Task: estimate the r²SCAN result for InGaSn3 (space group P21/m, monoclinic).
Answer: formation energy from the elements 0.14 eV atom⁻¹

Q: What does r²SCAN give for Sc4Rh3Ge (space group Pmmm)?
A: The formation energy from the elements is -0.96 eV atom⁻¹.

Q: What does r²SCAN give for Re3Se4Br (space group P21/c, monoclinic)?
A: The formation energy from the elements is -0.54 eV atom⁻¹.

Q: What does r2SCAN+rVV10 give for Nb2PTe2 (space group R-3m, rhombohedral)?
A: The formation energy from the elements is -0.74 eV atom⁻¹.

Task: estimate the r²SCAN result for Sc4RuIr (space group P4/mmm, tetragonal).
Answer: formation energy from the elements -0.61 eV atom⁻¹

Q: What does r²SCAN give for MgV2O6 (space group Amm2, orthorhombic)?
A: The formation energy from the elements is -2.60 eV atom⁻¹.
In the lab, MgV2O6 (C2/m) shows a formation enthalpy of -2208.3 kJ/mol (298 K).

Q: What does r²SCAN give for Sc6RuIn2 (space group P-62m)?
A: The formation energy from the elements is -0.45 eV atom⁻¹.

Q: What does r²SCAN give for FeIr3Al4 (space group I4/mmm, tetragonal)?
A: The formation energy from the elements is -0.86 eV atom⁻¹.

Q: What does r²SCAN give for La2Zn3Ge (space group Fmmm, orthorhombic)?
A: The formation energy from the elements is -0.58 eV atom⁻¹.

Task: estimate the r2SCAN+rVV10 result for Sn2As2Se5 (space group P-3m1, trigonal).
Answer: formation energy from the elements -0.22 eV atom⁻¹

Q: What does r2SCAN+rVV10 give for Rb7O2BrCl2 (space group Imm2, orthorhombic)?
A: The formation energy from the elements is -1.59 eV atom⁻¹.

Task: estimate the r²SCAN result for Ti4RuPd (space group P4/mmm).
Answer: formation energy from the elements -0.51 eV atom⁻¹

Q: What does r²SCAN give for Mn3CoSi (space group P213, cubic)?
A: The formation energy from the elements is -0.28 eV atom⁻¹.

Task: estimate the r²SCAN result for Li2Y2NpS6 (space group C2/m).
Answer: formation energy from the elements -2.03 eV atom⁻¹

Task: estimate the r²SCAN result for MgPtIn4 (space group Cmcm).
Answer: formation energy from the elements -0.34 eV atom⁻¹

Task: estimate the r²SCAN result for Ba2AgAl7 (space group P-4m2, tetragonal).
Answer: formation energy from the elements -0.27 eV atom⁻¹